dried amorphous SiO₂ surface with strained, exposed Si and a free OH density of 1.4 nm⁻², C atom (bonded to 3 H and Si; one of 3 alike) of intact adsorbed SiMe3(NEt2), adsorbate coverage of 0.69 per nm²
functional: PBEsol ΔSCF on r2SCAN+rVV10 geometries
remark: not checked against measurements; one small patch, and a learned potential made the glass; the surface is metastable, as it has a lower form
core-level C 1s binding-energy shift (relative to C bonded to 3 H and Si in gaseous SiMe3(NEt2)): 0.85 eV